Computed values

tetragonal NiPdTl12 [I4/mmm] by MACE-MPA-0 (machine-learned potential) -> Debye temperature from elastic constants 82.78 K
tetragonal MgY2Ag [P4/mmm] by DFT (PBEsol) -> Debye temperature from elastic constants 264.6 K
orthorhombic W2BC2 [Imm2] by PET-MAD-S 1.6 (machine-learned potential) -> Debye temperature from elastic constants 486.4 K
orthorhombic RbNa2As [Pmmn] by DFT (r2SCAN) -> Debye temperature from elastic constants 190.1 K